Calculations on the recoil ejection of Cl from the surface of 2×1 reconstructed (100) face of silicon with one OH and one hydrogen per dimer in a same-side arrangement along the row, after 0.8 OH groups per square nanometer are swapped for chlorine (4.953 eV Cl recoil perpendicular to and away from the surface, site 0.14 Å below the outermost atom, 1 Cl–Si surface bond, cell area 1.18 nm², 0 K, one run) with r²SCAN molecular dynamics yield a peak restoring force on Cl of 2.43 eV/Å, a vertical distance risen by Cl at the point of strongest force of 0.59 Å, an angle between the flight direction and the surface normal as the Cl comes clear of 15 degrees, an in-plane kinetic energy of Cl on leaving the surface of 0.05 eV, an instantaneous kinetic energy of the substrate atoms as the Cl breaks clear of 0.26 eV and a maximum substrate atom displacement at the moment of Cl escape of 0.37 Å.
With r²SCAN molecular dynamics, we obtain for the recoil ejection of Cl from the surface of initially bare monoclinic HfO2(-111), then modified (added HCl: 3.1 per nm²) (kick along the outward normal to the Cl atom, which has 1 Cl-Hf bond to the surface and is outermost, 1.31 nm² cell at 0 K, one trajectory after a recoil of 6.016 eV) (remark: the fragment may still share charge with the slab where its flight was stopped) a peak restoring force on Cl of 1.90 eV/Å, a vertical distance risen by Cl at the point of strongest force of 0.65 Å, an angle between the flight direction and the surface normal as the Cl comes clear of 2 degrees, an in-plane kinetic energy of Cl on leaving the surface of 0.00 eV, an instantaneous kinetic energy of the substrate atoms as the Cl breaks clear of 0.19 eV and a maximum substrate atom displacement at the moment of Cl escape of 0.41 Å.